DFT results

La2NiPd3Al4 in P-4m2
functional: r²SCAN
imaginary part of the interband dielectric function at 3 eV: 6.7
imaginary part of the interband dielectric function at 5 eV: 5.7

SnTaS4 in C2/m, monoclinic
functional: r²SCAN+rVV10
imaginary part of the interband dielectric function at 0.5 eV: 5.7
imaginary part of the interband dielectric function at 0.75 eV: 2.6
imaginary part of the interband dielectric function at 1 eV: 4.5
imaginary part of the interband dielectric function at 1.25 eV: 10
imaginary part of the interband dielectric function at 1.5 eV: 8.9
imaginary part of the interband dielectric function at 2 eV: 6.7

NiZnGa in Pmmm, orthorhombic
functional: r²SCAN
imaginary part of the interband dielectric function at 3 eV: 13
imaginary part of the interband dielectric function at 5 eV: 8.2

Cu10Ge3 in P6_3/m, hexagonal
functional: r²SCAN
imaginary part of the interband dielectric function at 3 eV: 13
imaginary part of the interband dielectric function at 5 eV: 7.2

Mg2Rh5Ge in Pbam, orthorhombic
functional: r²SCAN
imaginary part of the interband dielectric function at 0.5 eV: 152
imaginary part of the interband dielectric function at 0.75 eV: 95
imaginary part of the interband dielectric function at 1 eV: 55
imaginary part of the interband dielectric function at 1.25 eV: 36
imaginary part of the interband dielectric function at 1.5 eV: 30
imaginary part of the interband dielectric function at 2 eV: 21

AsP in P-3m1
functional: r²SCAN+rVV10
imaginary part of the interband dielectric function at 3 eV: 5.3
imaginary part of the interband dielectric function at 5 eV: 12

Mn2Co4GaSi in R-3m, rhombohedral
functional: r²SCAN
imaginary part of the interband dielectric function at 0.5 eV: 66
imaginary part of the interband dielectric function at 0.75 eV: 24
imaginary part of the interband dielectric function at 1 eV: 16
imaginary part of the interband dielectric function at 1.25 eV: 13
imaginary part of the interband dielectric function at 1.5 eV: 13
imaginary part of the interband dielectric function at 2 eV: 13

ScPd4Zn3 in R-3m, rhombohedral
functional: r²SCAN
imaginary part of the interband dielectric function at 0.5 eV: 58
imaginary part of the interband dielectric function at 0.75 eV: 23
imaginary part of the interband dielectric function at 1 eV: 14
imaginary part of the interband dielectric function at 1.25 eV: 11
imaginary part of the interband dielectric function at 1.5 eV: 12
imaginary part of the interband dielectric function at 2 eV: 14

Ti3Ni2Si4 in C2/m
functional: r²SCAN
imaginary part of the interband dielectric function at 3 eV: 14
imaginary part of the interband dielectric function at 5 eV: 12

FrZnBi in P-6m2, hexagonal
functional: r²SCAN+rVV10
imaginary part of the interband dielectric function at 3 eV: 10
imaginary part of the interband dielectric function at 5 eV: 3.6

MgNi3Zn2 in P4/mmm, tetragonal
functional: r²SCAN
imaginary part of the interband dielectric function at 3 eV: 6.6
imaginary part of the interband dielectric function at 5 eV: 6.2

MgAl2 in P6_3/mmc, hexagonal
functional: r²SCAN
imaginary part of the interband dielectric function at 3 eV: 7.7
imaginary part of the interband dielectric function at 5 eV: 1.8

La2Ni12Si7 in P-6
functional: r²SCAN
imaginary part of the interband dielectric function at 3 eV: 8.9
imaginary part of the interband dielectric function at 5 eV: 9.1

La2Ni5Ga3 in Ibam
functional: r²SCAN
imaginary part of the interband dielectric function at 0.5 eV: 85
imaginary part of the interband dielectric function at 0.75 eV: 56
imaginary part of the interband dielectric function at 1 eV: 45
imaginary part of the interband dielectric function at 1.25 eV: 33
imaginary part of the interband dielectric function at 1.5 eV: 28
imaginary part of the interband dielectric function at 2 eV: 18

Ta2PtSe4S2 in C2/m, monoclinic
functional: r²SCAN+rVV10
imaginary part of the interband dielectric function at 3 eV: 9.0
imaginary part of the interband dielectric function at 5 eV: 10

Pt2ZrIn in Fm-3m, cubic
functional: r²SCAN
imaginary part of the interband dielectric function at 3 eV: 11
imaginary part of the interband dielectric function at 5 eV: 13